compound	symmetry	case	method	calculated band gap [eV]
AgCu₃Ni₂Sn₂	R-3m, #166	(11-20) surface plane, film thickness 10.7 Å	DFT (PBEsol)	0.00
GeC	P4₂/mnm, #136	-	HSE06 hybrid DFT	3.05
TiNbVIr	F-43m, #216	-	HSE12s	0.00
LuSF	R-3m, #166	(11-20) surface plane, film thickness 7.8 Å	DFT (PBEsol)	2.50